DFT results

compound  functional  remark  Schottky barrier height for electrons [eV]  Schottky barrier height for holes [eV]
I4/mmm MoSi2(001) on P-43m Cu3VSe4(100)  r2SCAN+rVV10 with HSE06 band edges  this method failed a lab check: a barrier's change between two metals on one substrate  0.640  1.06
cubic Nb (111)/InSe (0001) [P-6m2] interface  r2SCAN+rVV10 with HSE06 band edges  this method failed a lab check: a barrier's change between two metals on one substrate  0.650  0.451
Ag (100)–single-layer WSi2N4 interface  r2SCAN+rVV10 with HSE06 band edges  this method failed a lab check: a barrier's change between two contacts, against spectra  0.642  2.05
cubic YPd3 (111)/hexagonal WSe2 (0001) interface  r2SCAN+rVV10 with HSE06 band edges  this method failed a lab check: a barrier's change between two metals on one substrate  0.476  0.940